Relaxed structures from a DFT study of ZrB2 (P6/mmm); AlB2-type structure, in tension along [0001]

They can include metastable forms, forms that only their symmetry keeps from distorting, and reference structures, such as a clean host or a free molecule. Many lattices were held, and may come from another functional.

The crystal (ZrB2), relaxed in r2SCAN with its tensile strain held at 1% and its other strains free:
{"group": "P6/mmm", "cell": {"a": 3.162, "c": 3.587}, "sites": [["B", "2d", "1/3", "2/3", 0.5], ["Zr", "1a", 0, 0, 0]]}

The crystal (ZrB2), relaxed in r2SCAN with its tensile strain held at 2.5% and its other strains free:
{"group": "P6/mmm", "cell": {"a": 3.153, "c": 3.64}, "sites": [["B", "2d", "1/3", "2/3", 0.5], ["Zr", "1a", 0, 0, 0]]}

The crystal (ZrB2), relaxed in r2SCAN with its tensile strain held at 5% and its other strains free:
{"group": "P6/mmm", "cell": {"a": 3.141, "c": 3.729}, "sites": [["B", "2d", "1/3", "2/3", 0.5], ["Zr", "1a", 0, 0, 0]]}

The crystal (ZrB2), relaxed in r2SCAN with its tensile strain held at 7.5% and its other strains free:
{"group": "P6/mmm", "cell": {"a": 3.129, "c": 3.818}, "sites": [["B", "2d", "1/3", "2/3", 0.5], ["Zr", "1a", 0, 0, 0]]}

The crystal (ZrB2), relaxed in r2SCAN with its tensile strain held at 10% and its other strains free:
{"group": "P6/mmm", "cell": {"a": 3.119, "c": 3.907}, "sites": [["B", "2d", "1/3", "2/3", 0.5], ["Zr", "1a", 0, 0, 0]]}

The crystal (ZrB2), relaxed in r2SCAN with its tensile strain held at 12.5% and its other strains free:
{"group": "P6/mmm", "cell": {"a": 3.109, "c": 3.995}, "sites": [["B", "2d", "1/3", "2/3", 0.5], ["Zr", "1a", 0, 0, 0]]}

The crystal (ZrB2), relaxed in r2SCAN with its tensile strain held at 15% and its other strains free:
{"group": "P6/mmm", "cell": {"a": 3.099, "c": 4.084}, "sites": [["B", "2d", "1/3", "2/3", 0.5], ["Zr", "1a", 0, 0, 0]]}

The crystal (ZrB2), relaxed in r2SCAN with its tensile strain held at 17.5% and its other strains free:
{"group": "P6/mmm", "cell": {"a": 3.091, "c": 4.173}, "sites": [["B", "2d", "1/3", "2/3", 0.5], ["Zr", "1a", 0, 0, 0]]}

The crystal (ZrB2), relaxed in r2SCAN with its tensile strain held at 20% and its other strains free:
{"group": "P6/mmm", "cell": {"a": 3.084, "c": 4.262}, "sites": [["B", "2d", "1/3", "2/3", 0.5], ["Zr", "1a", 0, 0, 0]]}

The crystal (ZrB2), relaxed in r2SCAN with its tensile strain held at 22.5% and its other strains free:
{"group": "P6/mmm", "cell": {"a": 3.079, "c": 4.351}, "sites": [["B", "2d", "1/3", "2/3", 0.5], ["Zr", "1a", 0, 0, 0]]}

The crystal (ZrB2), relaxed in r2SCAN with its tensile strain held at 25% and its other strains free:
{"group": "P6/mmm", "cell": {"a": 3.073, "c": 4.439}, "sites": [["B", "2d", "1/3", "2/3", 0.5], ["Zr", "1a", 0, 0, 0]]}

The crystal (ZrB2), relaxed in r2SCAN with its tensile strain held at 27.5% and its other strains free:
{"group": "P6/mmm", "cell": {"a": 3.067, "c": 4.528}, "sites": [["B", "2d", "1/3", "2/3", 0.5], ["Zr", "1a", 0, 0, 0]]}

The crystal (ZrB2), relaxed in r2SCAN with its tensile strain held at 32.5% and its other strains free:
{"group": "P6/mmm", "cell": {"a": 3.058, "c": 4.706}, "sites": [["B", "2d", "1/3", "2/3", 0.5], ["Zr", "1a", 0, 0, 0]]}

The crystal (ZrB2), relaxed in r2SCAN with its tensile strain held at 35% and its other strains free:
{"group": "P6/mmm", "cell": {"a": 3.052, "c": 4.794}, "sites": [["B", "2d", "1/3", "2/3", 0.5], ["Zr", "1a", 0, 0, 0]]}

The crystal (ZrB2), relaxed in r2SCAN with its tensile strain held at 37.5% and its other strains free:
{"group": "P6/mmm", "cell": {"a": 3.047, "c": 4.883}, "sites": [["B", "2d", "1/3", "2/3", 0.5], ["Zr", "1a", 0, 0, 0]]}

The crystal (ZrB2), relaxed in r2SCAN with its tensile strain held at 30% and its other strains free:
{"group": "P6/mmm", "cell": {"a": 3.062, "c": 4.617}, "sites": [["B", "2d", "1/3", "2/3", 0.5], ["Zr", "1a", 0, 0, 0]]}

The crystal (ZrB2), relaxed in PBEsol with its tensile strain held at 1% and its other strains free:
{"group": "P6/mmm", "cell": {"a": 3.149, "c": 3.543}, "sites": [["B", "2d", "1/3", "2/3", 0.5], ["Zr", "1a", 0, 0, 0]]}

The crystal (ZrB2), relaxed in PBEsol with its tensile strain held at 2.5% and its other strains free:
{"group": "P6/mmm", "cell": {"a": 3.141, "c": 3.595}, "sites": [["B", "2d", "1/3", "2/3", 0.5], ["Zr", "1a", 0, 0, 0]]}

The crystal (ZrB2), relaxed in PBEsol with its tensile strain held at 5% and its other strains free:
{"group": "P6/mmm", "cell": {"a": 3.127, "c": 3.683}, "sites": [["B", "2d", "1/3", "2/3", 0.5], ["Zr", "1a", 0, 0, 0]]}

The crystal (ZrB2), relaxed in PBEsol with its tensile strain held at 7.5% and its other strains free:
{"group": "P6/mmm", "cell": {"a": 3.115, "c": 3.771}, "sites": [["B", "2d", "1/3", "2/3", 0.5], ["Zr", "1a", 0, 0, 0]]}

The crystal (ZrB2), relaxed in PBEsol with its tensile strain held at 10% and its other strains free:
{"group": "P6/mmm", "cell": {"a": 3.104, "c": 3.858}, "sites": [["B", "2d", "1/3", "2/3", 0.5], ["Zr", "1a", 0, 0, 0]]}

The crystal (ZrB2), relaxed in PBEsol with its tensile strain held at 12.5% and its other strains free:
{"group": "P6/mmm", "cell": {"a": 3.094, "c": 3.946}, "sites": [["B", "2d", "1/3", "2/3", 0.5], ["Zr", "1a", 0, 0, 0]]}

The crystal (ZrB2), relaxed in PBEsol with its tensile strain held at 15% and its other strains free:
{"group": "P6/mmm", "cell": {"a": 3.083, "c": 4.034}, "sites": [["B", "2d", "1/3", "2/3", 0.5], ["Zr", "1a", 0, 0, 0]]}

The crystal (ZrB2), relaxed in PBEsol with its tensile strain held at 17.5% and its other strains free:
{"group": "P6/mmm", "cell": {"a": 3.074, "c": 4.121}, "sites": [["B", "2d", "1/3", "2/3", 0.5], ["Zr", "1a", 0, 0, 0]]}

The crystal (ZrB2), relaxed in PBEsol with its tensile strain held at 20% and its other strains free:
{"group": "P6/mmm", "cell": {"a": 3.067, "c": 4.209}, "sites": [["B", "2d", "1/3", "2/3", 0.5], ["Zr", "1a", 0, 0, 0]]}

The crystal (ZrB2), relaxed in PBEsol with its tensile strain held at 22.5% and its other strains free:
{"group": "P6/mmm", "cell": {"a": 3.062, "c": 4.297}, "sites": [["B", "2d", "1/3", "2/3", 0.5], ["Zr", "1a", 0, 0, 0]]}

The crystal (ZrB2), relaxed in PBEsol with its tensile strain held at 25% and its other strains free:
{"group": "P6/mmm", "cell": {"a": 3.056, "c": 4.385}, "sites": [["B", "2d", "1/3", "2/3", 0.5], ["Zr", "1a", 0, 0, 0]]}

The crystal (ZrB2), relaxed in PBEsol with its tensile strain held at 27.5% and its other strains free:
{"group": "P6/mmm", "cell": {"a": 3.05, "c": 4.472}, "sites": [["B", "2d", "1/3", "2/3", 0.5], ["Zr", "1a", 0, 0, 0]]}

The crystal (ZrB2), relaxed in PBEsol with its tensile strain held at 30% and its other strains free:
{"group": "P6/mmm", "cell": {"a": 3.044, "c": 4.56}, "sites": [["B", "2d", "1/3", "2/3", 0.5], ["Zr", "1a", 0, 0, 0]]}

The crystal (ZrB2), relaxed in PBEsol with its tensile strain held at 35% and its other strains free:
{"group": "P6/mmm", "cell": {"a": 3.036, "c": 4.735}, "sites": [["B", "2d", "1/3", "2/3", 0.5], ["Zr", "1a", 0, 0, 0]]}

The crystal (ZrB2), relaxed in PBEsol with its tensile strain held at 37.5% and its other strains free:
{"group": "P6/mmm", "cell": {"a": 3.032, "c": 4.823}, "sites": [["B", "2d", "1/3", "2/3", 0.5], ["Zr", "1a", 0, 0, 0]]}

The crystal (ZrB2), relaxed in PBEsol with its tensile strain held at 40% and its other strains free:
{"group": "P6/mmm", "cell": {"a": 3.028, "c": 4.911}, "sites": [["B", "2d", "1/3", "2/3", 0.5], ["Zr", "1a", 0, 0, 0]]}

The crystal (ZrB2), relaxed in PBEsol with its tensile strain held at 32.5% and its other strains free:
{"group": "P6/mmm", "cell": {"a": 3.04, "c": 4.648}, "sites": [["B", "2d", "1/3", "2/3", 0.5], ["Zr", "1a", 0, 0, 0]]}

The crystal (ZrB2), relaxed in RPBE with its tensile strain held at 1% and its other strains free:
{"group": "P6/mmm", "cell": {"a": 3.181, "c": 3.596}, "sites": [["B", "2d", "1/3", "2/3", 0.5], ["Zr", "1a", 0, 0, 0]]}

The crystal (ZrB2), relaxed in RPBE with its tensile strain held at 2.5% and its other strains free:
{"group": "P6/mmm", "cell": {"a": 3.173, "c": 3.649}, "sites": [["B", "2d", "1/3", "2/3", 0.5], ["Zr", "1a", 0, 0, 0]]}

The crystal (ZrB2), relaxed in RPBE with its tensile strain held at 5% and its other strains free:
{"group": "P6/mmm", "cell": {"a": 3.16, "c": 3.738}, "sites": [["B", "2d", "1/3", "2/3", 0.5], ["Zr", "1a", 0, 0, 0]]}

The crystal (ZrB2), relaxed in RPBE with its tensile strain held at 7.5% and its other strains free:
{"group": "P6/mmm", "cell": {"a": 3.149, "c": 3.827}, "sites": [["B", "2d", "1/3", "2/3", 0.5], ["Zr", "1a", 0, 0, 0]]}

The crystal (ZrB2), relaxed in RPBE with its tensile strain held at 10% and its other strains free:
{"group": "P6/mmm", "cell": {"a": 3.138, "c": 3.916}, "sites": [["B", "2d", "1/3", "2/3", 0.5], ["Zr", "1a", 0, 0, 0]]}

The crystal (ZrB2), relaxed in RPBE with its tensile strain held at 12.5% and its other strains free:
{"group": "P6/mmm", "cell": {"a": 3.129, "c": 4.005}, "sites": [["B", "2d", "1/3", "2/3", 0.5], ["Zr", "1a", 0, 0, 0]]}

The crystal (ZrB2), relaxed in RPBE with its tensile strain held at 15% and its other strains free:
{"group": "P6/mmm", "cell": {"a": 3.118, "c": 4.094}, "sites": [["B", "2d", "1/3", "2/3", 0.5], ["Zr", "1a", 0, 0, 0]]}

The crystal (ZrB2), relaxed in RPBE with its tensile strain held at 17.5% and its other strains free:
{"group": "P6/mmm", "cell": {"a": 3.111, "c": 4.183}, "sites": [["B", "2d", "1/3", "2/3", 0.5], ["Zr", "1a", 0, 0, 0]]}

The crystal (ZrB2), relaxed in RPBE with its tensile strain held at 20% and its other strains free:
{"group": "P6/mmm", "cell": {"a": 3.103, "c": 4.272}, "sites": [["B", "2d", "1/3", "2/3", 0.5], ["Zr", "1a", 0, 0, 0]]}

The crystal (ZrB2), relaxed in RPBE with its tensile strain held at 22.5% and its other strains free:
{"group": "P6/mmm", "cell": {"a": 3.098, "c": 4.361}, "sites": [["B", "2d", "1/3", "2/3", 0.5], ["Zr", "1a", 0, 0, 0]]}

The crystal (ZrB2), relaxed in RPBE with its tensile strain held at 25% and its other strains free:
{"group": "P6/mmm", "cell": {"a": 3.093, "c": 4.45}, "sites": [["B", "2d", "1/3", "2/3", 0.5], ["Zr", "1a", 0, 0, 0]]}

The crystal (ZrB2), relaxed in RPBE with its tensile strain held at 27.5% and its other strains free:
{"group": "P6/mmm", "cell": {"a": 3.087, "c": 4.539}, "sites": [["B", "2d", "1/3", "2/3", 0.5], ["Zr", "1a", 0, 0, 0]]}

The crystal (ZrB2), relaxed in RPBE with its tensile strain held at 32.5% and its other strains free:
{"group": "P6/mmm", "cell": {"a": 3.078, "c": 4.717}, "sites": [["B", "2d", "1/3", "2/3", 0.5], ["Zr", "1a", 0, 0, 0]]}

The crystal (ZrB2), relaxed in RPBE with its tensile strain held at 35% and its other strains free:
{"group": "P6/mmm", "cell": {"a": 3.073, "c": 4.806}, "sites": [["B", "2d", "1/3", "2/3", 0.5], ["Zr", "1a", 0, 0, 0]]}

The crystal (ZrB2), relaxed in RPBE with its tensile strain held at 37.5% and its other strains free:
{"group": "P6/mmm", "cell": {"a": 3.069, "c": 4.895}, "sites": [["B", "2d", "1/3", "2/3", 0.5], ["Zr", "1a", 0, 0, 0]]}

The crystal (ZrB2), relaxed in RPBE with its tensile strain held at 30% and its other strains free:
{"group": "P6/mmm", "cell": {"a": 3.083, "c": 4.628}, "sites": [["B", "2d", "1/3", "2/3", 0.5], ["Zr", "1a", 0, 0, 0]]}
